DFT results

According to DFT (PBEsol), Ba2SrSc in P4mm (remark: without LO-TO splitting) has a highest phonon wavenumber at q = 0 (without LO–TO splitting) of 149 cm-1.